At the HSE06 on r²SCAN+rVV10 geometries level, wurtzite AlN with Y on 8.33% of the cation sites ((0001) film at -3% biaxial strain, one quasi-random Al44Y4N48 cell) (remark: this method missed its lab check) shows a computed Eg (counting any defect levels) of 5.16 eV. According to PBEsol, planar-constrained hexagonal h-AlN with 16.7% of the cations replaced by In (clamped to the wurtzite phase's (0001) plane at -2% biaxial strain, one quasi-random Al40In8N48 cell) (remark: the same calculation in HSE06 missed its lab check) has a computed Eg (counting any defect levels) of 2.51 eV. At the PBEsol level, polar orthorhombic (Pca21) Hf0.5Zr0.5O2 with Al on 6.25% of the cation sites and compensating vacancies on 1.56% of the O sites ((001) film at -2% biaxial strain, one quasi-random Hf15Zr15Al2O63 cell) (remark: not checked against measurements) shows a computed Eg (counting any defect levels) of 3.67 eV. At the LDA level, perovskite CaTiO3 with 3 Ti replaced by Hf in a supercell of 8 formula units (one quasi-random cell, stress-free, space group P1) (remark: not checked against measurements) shows a computed Eg of 2.42 eV. At the HSE06 on r²SCAN+rVV10 geometries level, a (110) superlattice of rutile TiO2 and GeO2 (3 and 1 cation planes in turn, stress-free, space group Pmmm) (remark: not checked against measurements) shows a computed Eg of 3.27 eV. At the r²SCAN level, sphalerite-structure AlN:(Mg,Ta) with 33.3 at.% Mg and 16.7 at.% Ta relative to all cations (stress-free, one quasi-random Al24Mg16Ta8N48 cell) (remark: the same calculation in HSE06 missed its lab check) shows a computed Eg (counting any defect levels) of 0.91 eV. According to HSE06 on r²SCAN+rVV10 geometries, Ge-doped antipolar orthorhombic Pbca Hf0.5Zr0.5O2 with 6.25% of the cation sites occupied by Ge (clamped to the polar phase's (001) plane at -2% biaxial strain, in its own lowest orientation, one quasi-random Hf15Zr15Ge2O64 cell) (remark: not checked against measurements) has a computed Eg (counting any defect levels) of 5.18 eV. At the LDA level, P42/nmc-phase HfO2 (tetragonal) (clamped to the polar phase's (001) plane at 0% biaxial strain, in its own lowest orientation) (remark: not checked against measurements) shows a computed Eg of 4.51 eV. At the HSE06 on r²SCAN+rVV10 geometries level, polar orthorhombic (Pca21) ZrO2 with Y on 6.25% of the cation sites and compensating vacancies on 1.56% of the O sites ((111) film at -2% biaxial strain, one quasi-random Zr30Y2O63 cell, uniform polarization reversal with the polar and spacer layers swapping roles) shows a computed Eg (at the transition state) of 5.06 eV. At the HSE06 level, tetragonal (P42/nmc) Hf0.5Zr0.5O2 with Si on 3.12% of the cation sites and uncompensated vacancies on 3.12% of the O sites (stress-free, one quasi-random Zr16Hf15SiO62 cell) (remark: not checked against measurements; the tetragonal cell is distorted, and is tetragonal only on average) shows a computed Eg (counting any defect levels) of 1.59 eV. According to HSE06 on r²SCAN+rVV10 geometries, ytterbium-doped wurtzite GaN (4.17% of cation sites) (stress-free, one quasi-random Ga46Yb2N48 cell, uniform polarization reversal through the layered hexagonal structure) (remark: 4f levels left out) has a computed Eg (at the transition state) of 2.66 eV. According to HSE06, anion-substituted WZ GaN ([P] = 4.17% of anions) (stress-free, Ga48P2N46 cell) (remark: this method missed its lab check) has a computed Eg (counting any defect levels) of 2.79 eV. At the HSE06 on r²SCAN+rVV10 geometries level, gadolinium-doped tetragonal Hf0.5Zr0.5O2 (space group P42/nmc) with Gd on 6.25% of its cation sites and compensating vacancies on 1.56% of its O sites (clamped to the polar phase's (111) plane at -1% biaxial strain, in its own lowest orientation, one quasi-random Hf15Zr15Gd2O63 cell) (remark: not checked against measurements; 4f levels left out) shows a computed Eg (counting any defect levels) of 5.71 eV. According to DD-PBE0 on r²SCAN+rVV10 geometries, rutile TiO2 with 2 Ti replaced by La and 1 oxygen vacancy in a supercell of 8 formula units (lowest arrangement found, (101) film clamped to the lattice of SnO2, space group P1) (remark: not checked against measurements; the rutile cell is probably only metastable; the rutile cell is partly reconstructed; for one orientation of the dopants) has a computed Eg of 4.63 eV. At the r²SCAN+rVV10 level, oxygen-deficient tetragonal Hf0.5Zr0.5O2 (P42/nmc), 3.12% of O sites vacant with no charge compensation (clamped to the polar phase's (111) plane at 0% biaxial strain, in its own lowest orientation, one quasi-random Hf16Zr16O62 cell) (remark: not checked against measurements) shows a computed Eg (counting any defect levels) of 1.32 eV. At the HSE06 on r²SCAN+rVV10 geometries level, an anatase TiO2 supercell of 12 formula units containing 3 substitutional Sc (Ti site) and 1 interstitial Sc (lowest arrangement found, stress-free, space group P1) (remark: not checked against measurements) shows a computed Eg of 4.09 eV. At the r²SCAN level, polar orthorhombic (Pca21) ZrO2 with Ca on 3.12% of the cation sites and compensating vacancies on 1.56% of the O sites ((111) film at -2% biaxial strain, one quasi-random Zr31CaO63 cell) (remark: not checked against measurements) shows a computed Eg (counting any defect levels) of 3.99 eV. At the HSE06 on r²SCAN+rVV10 geometries level, S-doped rutile TiO2 (1 S replacing O in 8 formula units) (stress-free, space group Cm) (remark: not checked against measurements) shows a computed Eg of 2.69 eV. According to HSE06 on r²SCAN+rVV10 geometries, gallium-doped tetragonal Hf0.5Zr0.5O2 (space group P42/nmc) with Ga on 12.5% of its cation sites and compensating vacancies on 3.12% of its O sites (clamped to the polar phase's (111) plane at +2% biaxial strain, in its own lowest orientation, one quasi-random Hf14Zr14Ga4O62 cell) (remark: not checked against measurements; the tetragonal cell is distorted, and is tetragonal only on average) has a computed Eg (counting any defect levels) of 5.58 eV. At the LDA level, HfO2 in the tetragonal P42/nmc phase with 12.5% titanium substitution on the cation sublattice (stress-free, one quasi-random Hf28Ti4O64 cell) (remark: not checked against measurements; the tetragonal cell is distorted, and is tetragonal only on average) shows a computed Eg (counting any defect levels) of 2.98 eV. According to HSE06 on r²SCAN+rVV10 geometries, GaN:Ca (layered hexagonal, planarity enforced, Ca = 6.25% of cations, compensating V_N = 2.08% of N sites) (stress-free, one quasi-random Ga45Ca3N47 cell) (remark: this method missed its lab check) has a computed Eg (counting any defect levels) of 1.63 eV. At the PBEsol level, planar-constrained hexagonal h-ZnO with 16.7% of the cations replaced by Mg (clamped to the wurtzite phase's (0001) plane at -3% biaxial strain, one quasi-random Zn40Mg8O48 cell) (remark: the same calculation in HSE06 missed its lab check) shows a computed Eg (counting any defect levels) of 1.00 eV. At the r²SCAN+rVV10 level, dysprosium-doped tetragonal HfO2 (space group P42/nmc) with Dy on 6.25% of its cation sites and compensating vacancies on 1.56% of its O sites (stress-free, one quasi-random Hf30Dy2O63 cell) (remark: not checked against measurements; 4f levels left out) shows a computed Eg (counting any defect levels) of 4.97 eV. At the HSE06 on r²SCAN+rVV10 geometries level, Ce-doped antipolar orthorhombic Pbca Hf0.5Zr0.5O2 with 6.25% of the cation sites occupied by Ce (clamped to the polar phase's (001) plane at +2% biaxial strain, in its own lowest orientation, one quasi-random Hf15Zr15Ce2O64 cell) (remark: not checked against measurements) shows a computed Eg (counting any defect levels) of 4.03 eV. According to HSE06 on r²SCAN+rVV10 geometries, tetragonal (P42/nmc) HfO2 with Al on 6.25% of the cation sites and Nb on 6.25% of the cation sites (clamped to the polar phase's (001) plane at +2% biaxial strain, in its own lowest orientation, one quasi-random Hf28Al2Nb2O64 cell) (remark: not checked against measurements; the tetragonal cell is distorted, and is tetragonal only on average) has a computed Eg (counting any defect levels) of 4.90 eV. At the HSE06 on r²SCAN+rVV10 geometries level, polar orthorhombic (Pca21) ZrO2 ((001) film at -1% biaxial strain, lowest unconstrained path found for polarization reversal in 32 formula units) shows a computed Eg (at the transition state) of 5.59 eV. At the r²SCAN level, Hf0.5Zr0.5O2 in the polar orthorhombic Pca2_1 structure with Al replacing 6.25% and Sc replacing 6.25% of the cations, charge-balanced by vacancies on 3.12% of the O sites (stress-free, one quasi-random Hf14Zr14Al2Sc2O62 cell) (remark: not checked against measurements; a more distorted form of the stress-free polar phase is lower) shows a computed Eg (counting any defect levels) of 4.03 eV. According to HSE06 on r²SCAN+rVV10 geometries, wurtzite AlN with B on 4.17% of the cation sites ((0001) film at +1% biaxial strain, one quasi-random Al46B2N48 cell) (remark: this method missed its lab check) has a computed Eg (counting any defect levels) of 5.46 eV. According to HSE06, wurtzite-structure AlN containing 8.33 at.% gallium and 8.33 at.% lanthanum relative to total cations (stress-free, one quasi-random Al40Ga4La4N48 cell) (remark: this method missed its lab check) has a computed Eg (counting any defect levels) of 3.73 eV. At the PBEsol level, dysprosium-doped tetragonal ZrO2 (space group P42/nmc) with Dy on 6.25% of its cation sites and compensating vacancies on 1.56% of its O sites (stress-free, one quasi-random Zr30Dy2O63 cell) (remark: not checked against measurements; 4f levels left out) shows a computed Eg (counting any defect levels) of 3.95 eV. According to HSE06 on r²SCAN+rVV10 geometries, 4L WS2 (AbA/CaC/AbA/BaB) (sites lettered from the bottom, anions in capitals) (remark: not checked against measurements) has a computed Eg of 1.72 eV. At the r²SCAN+rVV10 level, layered hexagonal (held flat) Al0.67Sc0.33N with compensating vacancies on 2.08% of the cation sites and compensating vacancies on 2.08% of the N sites (stress-free, one quasi-random Al31Sc16N47 cell) (remark: the same calculation in HSE06 missed its lab check) shows a computed Eg (counting any defect levels) of 1.35 eV.